According to HISS, a HfO₂ layer on a Ge(001) substrate (interface 2, the lower (001) face of Ge against HfO2) (remark: one small model of the interface; the same calculation in HSE06 missed its lab check) has a VBO, Ge relative to a-HfO₂, E_v(Ge) − E_v(a-HfO₂) of 2.10 eV and a conduction-band discontinuity ΔE_c, amorphous HfO₂ minus Ge of 3.33 eV. According to r2SCAN+rVV10, polar orthorhombic (Pca21) Hf0.5Zr0.5O2 with Ca on 6.25% of the cation sites and compensating vacancies on 3.12% of the O sites ((001) film at +2% biaxial strain, one quasi-random Hf15Zr15Ca2O62 cell, single domain, axis 1 the long one and 3 along the polarization as counted from fluorite) (remark: not checked against measurements) has a piezoelectric stress constant e33 of -1.75 C m⁻², a piezoelectric stress constant e31 of -2.24 C m⁻², a piezoelectric stress constant e32 of -1.82 C m⁻², a piezoelectric stress constant e15 of -0.45 C m⁻² and a piezoelectric stress constant e24 of 0.42 C m⁻². At the optB86b-vdW on r2SCAN geometries level, aluminum diffusing by the vacancy mechanism in cubic HfN [Fm-3m, #225] (on Hf's site, paired with a vacancy of Hf) (remark: the same calculation in r2SCAN missed its lab check) shows an activation energy of diffusion at a fixed vacancy concentration of 4.09 eV. At the PBEsol ΔSCF on r2SCAN+rVV10 geometries level, an O atom (in C2H4O2; bonded to C, and to Si of the surface) of reacted acetic acid (inserted into a surface Si-Si bond) on (2×1)-reconstructed Si(100) surface with one Si–NH₂ and one Si–H per dimer, all Si–NH₂ on the same side of the row (coverage 0.85 per nm²) (remark: other products may be lower) shows an O 1s core ionization energy (relative to the vacuum level of the surface with no adsorbate, calibrated using one experimental peak) of 535.89 eV. At the ωB97X-D3(BJ) level, gaseous Ru(cyclo[CHCHCHCHN])(OSi(OH)3) shows a dipole moment of 0.41 D. At the rev-vdW-DF2//r2SCAN+rVV10 level, the reaction Si2H5* → SiH(SiH3)* + H* (decomposition of an adsorbed fragment; the group's H moves to a surface Si atom that is three or more bonds from its site, and its Si atom bonds to a surface Si atom that is bonded to its site) at the two atoms of one dimer (Si-Si2H5 and Si-H) on otherwise clean Si0.5Ge0.5(001)-2×1, strained to the lattice of Si (−2.0%) (2.36 nm² cell) (remark: not checked against measurements; one random arrangement of the alloy) shows a reaction energy of 0.57 eV. According to hybrid DFT (HSE06), monoclinic P21/c HfO₂ with 12.5% cation-site Pr doping and 3.12% of O sites vacant for charge compensation (stress-free, one quasi-random Hf28Pr4O62 cell) (remark: not checked against measurements) has a shortest cell edge in the pseudocubic setting of 5.197 angstrom, a second-longest pseudocubic lattice parameter of 5.228 angstrom and a longest pseudocubic lattice constant of 5.351 angstrom. According to RPBE, the junction formed by inserting 2 atomic layers of hexagonal close-packed titanium (0001) between two (110) faces of body-centered cubic molybdenum (listed from the bottom up, matched at 15:14:15 surface cells, strained by up to 0.9%, close-packed rows parallel) (remark: the same calculation in r2SCAN missed its lab check; an idealized interface; a layer is distorted or partly rebuilt) has an adhesion energy of the Ti/upper Mo interface of 4.33 J/m^2.